Calculated properties

HSE06 run on GaVO4 (C2/m), (001) surface, 12.4 Å film finished: surface formation energy = 0.27 J/m2
PET-MAD-S 1.6 (machine-learned potential) run on Ga3Al2As3Sb2 (Cm) finished: G_VRH = 36.35 GPa, polycrystalline Young's modulus (Hill) = 90.65 GPa, VRH Poisson's ratio = 0.247, H_V (empirical estimate) = 5.489 GPa, longitudinal wave velocity of the polycrystalline aggregate = 4.735 km s⁻¹, transverse sound velocity v_t of the polycrystalline aggregate = 2.745 km s⁻¹
r²SCAN+D3(BJ)-ATM run on RaAs2O6 (P-31m, trigonal), (11-20) slab, slab thickness = 9.9 Å finished: surface formation energy = 0.76 J/m2
SevenNet-0 (machine-learned potential) run on Ca2PtO4 (Pbam, orthorhombic), nitrogen at the oxygen position (NO) (next to 2 Pt), 1/16 substitution finished: ΔE_sub = 3.63 eV
HSE06 run on Co3Rh2PtNi2 (Cm, monoclinic) finished: computed electronic band gap = 0.00 eV
SevenNet-l3i5 (machine-learned potential) run on Sc6In2O (Fm-3m, cubic) (remark: without LO-TO splitting) finished: maximum zone-center phonon frequency (no LO-TO splitting) = 330 1/cm
r²SCAN+rVV10 run on VSi2O6 (C2/c, monoclinic), (001) slab, slab thickness = 7.5 Å finished: net magnetization = 0.11 Bohr magnetons per atom
r²SCAN+D3(BJ)-ATM run on Ti5GaSi2 (I4/mcm, tetragonal), neutral titanium monovacancy (VTi) (11-fold site), 32-atom supercell finished: N(E) within ~0.4 eV of E_F = 1.033 states/eV per atom
r²SCAN run on InCdBr3 (Pnma, orthorhombic), selenium at the bromine position (SeBr) (2-fold site), 1/24 substitution finished: computed E_gap (HOMO-LUMO) = 0.858 eV
GGA-PBEsol run on Co2C (Pnnm), (001) surface, 4.3 Å film finished: surface formation energy = 3.06 J/m2
r²SCAN-L run on Hf3ZrIr4Ni4 (Cm) (remark: doubtful: it includes the strain energy of another functional's geometry) finished: ΔH_mix relative to HfIrNi (Cmcm) and ZrIrNi (Cmcm) = 0.586 meV atom⁻¹
GGA-PBEsol run on CaAu2Al (Cmcm, orthorhombic) finished: volume per atom = 20.1 Å³/atom
MACE-MPA-0 (machine-learned potential) run on YAlSn2 (P4/mmm, tetragonal), neutral aluminum self-interstitial (Al_i), 32-site supercell, all Δμ = 0 relative to the elemental phases finished: energy of formation = 1.72 eV
r²SCAN run on ordered Mg0.25Zn0.75O (C2/m, monoclinic), (100) slab, slab thickness = 11.0 Å finished: ionization energy = 6.04 eV
DD-RSH-CAM run on In3AlP3Sb (Cm), As substituting for Sb, 1 in 4 finished: computed largest gap near E_F = 1.160 eV, computed E_gap (HOMO-LUMO) = 1.160 eV
rev-vdW-DF2 run on ordered WSSe0.5Te0.5 (Cm, monoclinic), isolated sheet, 1L finished: hole effective mass (harmonic mean over directions) = 0.485 m_e
r²SCAN+SOC run on MgTi2Pt2 (P4/mbm, tetragonal), neutral magnesium-on-titanium antisite (MgTi), 30-site supercell, all Δμ = 0 relative to the elemental phases (remark: doubtful: it includes the strain energy of another functional's geometry) finished: energy of formation = 0.61 eV
LDA run on AgHg2BSe4 (I-4), (100) surface, 14.4 Å film finished: ionization energy = 5.52 eV
DD-RSH-CAM run on Rb2NaMnO4 (P21/m, monoclinic) finished: computed largest gap near E_F = 6.023 eV, computed E_gap (HOMO-LUMO) = 6.023 eV, highest spin moment of any atom = 2.316 μB
PET-MAD-S 1.6 (machine-learned potential) run on Mg3SnSe4 (I-42m, tetragonal), (100) slab, slab thickness = 12.3 Å finished: surface formation energy = 0.72 J/m2
r²SCAN run on Hf2RuRh (Fm-3m, cubic), neutral ruthenium monovacancy (VRu), 32-atom supercell finished: avg. 1NN radial relaxation around the defect (+ outward, − inward) = -0.032 Å, maximum host-atom displacement = 0.032 Å
r²SCAN+rVV10 run on Cs2SnSb2 (C2/c, monoclinic), silicon at the antimony position (SiSb), 1/12 substitution finished: M_tot per cell = 1 μB, highest spin moment of any atom = 0.361 μB
LDA run on Ba2SiSe3S2 (Cm, monoclinic) (remark: doubtful: it includes the strain energy of another functional's geometry) finished: ΔH_mix relative to Ba2SiSe5 (Cm) and Ba2SiS5 (Cm) = 16.88 meV atom⁻¹
HISS run on Ba3Tb2O5Cl2 (I4/mmm, tetragonal), strontium at the terbium position (SrTb), 1/4 substitution finished: computed E_gap (HOMO-LUMO) = 1.555 eV, M_tot per cell = 19 μB, highest spin moment of any atom = 6.583 μB